## PbI₂/BiITe vdW heterojunction
r2SCAN+rVV10 with HSE06 band edges results
remark: this method failed a lab check: barrier for holes
Ev(bottom layer) - Ev(top layer): 1.008 eV

## GaP0.1875As0.8125–Ga0.75In0.25P heterointerface on GaP0.1875As0.8125(110)
HSE06+SOC results
Ec(second layer) - Ec(first layer): 0.131 eV
Ev(first layer) - Ev(second layer): 0.363 eV
calculated energy gap of the first layer: 1.554 eV
calculated energy gap of the second layer: 2.048 eV